Computed values

crystal	system	method	remark	Hf 4f7/2 core-level binding energy (CLBE, from the surface's pre-adsorption vacuum level, aligned to one measured peak) [eV]
hydroxylated m-HfO2(-111) slab with 2.3 singly coordinated and 2.3 bridge-bonded OH groups per nm² of surface	surface Hf atom (bonded to 6 O, and to Cl of the adsorbate; 1.9 Å below the adsorbate-free surface's top heavy atom; one of 2 alike) beside the adsorbed product of the step O-H* + Si2Cl6 → O-Si(SiCl3)Cl2* + HCl (SiCl3 = trichlorosilyl), adsorbate coverage of 0.76 per nm²	PBEsol ΔSCF on r2SCAN+rVV10 geometries	its lab check passed, but had no case like this; its calibration, in a metal, may not carry over; the product may have lower forms; less sure, as electrons probably drifted into a level that the hole pulls down; less sure for a transition metal in a compound	21.13